With r²SCAN+D3(BJ)-ATM, we obtain for W substituting for Au in delta-AuSn (P63/mmc) (1 in 16) a substitution energy of 2.47 eV.